Sr3Mn2IrO9 (P-3m1) | r2SCAN+U | reflection dip wavelength λ_dip 520 nm | R_min at the reflectivity dip 24 %
LaYPTe (R3m) | r2SCAN+rVV10 | reflection dip wavelength λ_dip 520 nm | R_min at the reflectivity dip 24 %
CsCl-type GdRh | r2SCAN meta-GGA | reflection dip wavelength λ_dip 510 nm | R_min at the reflectivity dip 36 %
MgVCo2 (P4/mmm) | r2SCAN meta-GGA | reflection dip wavelength λ_dip 510 nm | R_min at the reflectivity dip 53 %
TiPTe (Immm) | r2SCAN meta-GGA | reflection dip wavelength λ_dip 740 nm | R_min at the reflectivity dip 46 %
Ag5F6 (C2/m) | r2SCAN meta-GGA | reflection dip wavelength λ_dip 650 nm | R_min at the reflectivity dip 5 %
CsTl2ZrBr8 (P2/m) | r2SCAN+rVV10 | reflection dip wavelength λ_dip 680 nm | R_min at the reflectivity dip 10 %
MgZr2Se4 (P2/m) | r2SCAN meta-GGA | reflection dip wavelength λ_dip 730 nm | R_min at the reflectivity dip 12 %
Y3AsTe2 (Immm) | r2SCAN+rVV10 | reflection dip wavelength λ_dip 630 nm | R_min at the reflectivity dip 17 %
Ti2MnCu (P4/mmm) | r2SCAN meta-GGA | reflection dip wavelength λ_dip 490 nm | R_min at the reflectivity dip 45 %
Sc2ZrCu4Si4 (Immm) | r2SCAN meta-GGA | reflection dip wavelength λ_dip 700 nm | R_min at the reflectivity dip 46 %
Ca2CuGeSi2 (Fmmm) | r2SCAN meta-GGA | reflection dip wavelength λ_dip 390 nm | R_min at the reflectivity dip 42 %